Calculated properties

At the r²SCAN+rVV10 level, the reaction Nb-O + CH3OH → Nb-OCH3 + H-O of one molecule with one Nb-O bond in Nb₂O₅ (amorphous) (at one 1.83 Å bond picked as typical, with the attacked Nb bonded to 5 O, and the leaving O to 2 Nb at an angle of 136° to the bond, before the molecule comes) (remark: a learned potential made the glass) shows a Bader charge of the attacked Nb of 2.83 e and a Bader charge of the leaving O of -1.10 e.